{"compound": "K4SiGeAs4", "space_group": "I222", "method": "MACE-MPA-0+D3(BJ) (machine-learned potential)", "isotropic aggregate V_S [km s⁻¹]": 1.545, "θ_D from the mean sound velocity [K]": 168.6}
{"compound": "Sc2Mn2Ni3Rh", "space_group": "No. 69", "method": "SevenNet-0 (machine-learned potential)", "remark": "doubtful: it relaxed to a cell whose proportions differ from the given one's by over 8%", "isotropic aggregate V_S [km s⁻¹]": 2.077, "θ_D from the mean sound velocity [K]": 286.7}
{"compound": "NiZnGa", "space_group": "No. 47", "method": "DFT (PBEsol)", "isotropic aggregate V_S [km s⁻¹]": 2.769, "θ_D from the mean sound velocity [K]": 376.4}
{"compound": "Ga4SbAsBi2", "space_group": "I-4", "method": "hybrid DFT (HSE06)", "isotropic aggregate V_S [km s⁻¹]": 2.237, "θ_D from the mean sound velocity [K]": 241.1}
{"compound": "NbMoCo6", "space_group": "P4/mmm", "method": "DFT (PBEsol)", "isotropic aggregate V_S [km s⁻¹]": 3.515, "θ_D from the mean sound velocity [K]": 517.9}
{"compound": "Ti3Ta2NbW3Al3", "space_group": "No. 44", "method": "hybrid DFT (HSE06)", "isotropic aggregate V_S [km s⁻¹]": 2.756, "θ_D from the mean sound velocity [K]": 362.5}
{"compound": "Mg2Cd3ZnO6", "space_group": "No. 5", "method": "SevenNet-l3i5 (machine-learned potential)", "isotropic aggregate V_S [km s⁻¹]": 2.241, "θ_D from the mean sound velocity [K]": 288.8}
{"compound": "ordered Mg0.75Cd0.25O", "space_group": "No. 44", "method": "DFT (PBEsol)", "isotropic aggregate V_S [km s⁻¹]": 3.278, "θ_D from the mean sound velocity [K]": 475.5}
{"compound": "Sc2Pt2BiSb", "space_group": "No. 115", "method": "PET-OMAD-S (machine-learned potential)", "isotropic aggregate V_S [km s⁻¹]": 2.227, "θ_D from the mean sound velocity [K]": 266.0}
{"compound": "Pd3Au3Cu3In2Sn", "space_group": "No. 2", "method": "PET-MAD-S 1.6 (machine-learned potential)", "isotropic aggregate V_S [km s⁻¹]": 1.667, "θ_D from the mean sound velocity [K]": 221.4}
{"compound": "ordered CdSn0.5Si0.5As2", "space_group": "No. 82", "method": "DFT (LDA)", "isotropic aggregate V_S [km s⁻¹]": 2.288, "θ_D from the mean sound velocity [K]": 260.6}
{"compound": "ordered Sr0.5Ca1.5GeO4", "space_group": "No. 6", "method": "DFT (PBEsol)", "isotropic aggregate V_S [km s⁻¹]": 3.814, "θ_D from the mean sound velocity [K]": 550.3}
{"compound": "Ca2AgAuP2", "space_group": "No. 12", "method": "PET-MAD-S 1.6 (machine-learned potential)", "isotropic aggregate V_S [km s⁻¹]": 2.520, "θ_D from the mean sound velocity [K]": 303.2}
{"compound": "BeHg2TeSe2", "space_group": "No. 36", "method": "MACE-MPA-0+D3(BJ) (machine-learned potential)", "isotropic aggregate V_S [km s⁻¹]": 1.569, "θ_D from the mean sound velocity [K]": 177.0}
{"compound": "Nb6CN2", "space_group": "No. 162", "method": "hybrid DFT (HSE06)", "isotropic aggregate V_S [km s⁻¹]": 4.013, "θ_D from the mean sound velocity [K]": 561.3}
{"compound": "InB4N5", "space_group": "No. 44", "method": "DFT (PBEsol)", "isotropic aggregate V_S [km s⁻¹]": 6.444, "θ_D from the mean sound velocity [K]": 1093}